compound  system  functional  formation energy E_f of the most favorable swap defect between two different elements [eV]
ZnMn3N antiperovskite  elements: metals  DFT (r2SCAN)  1.77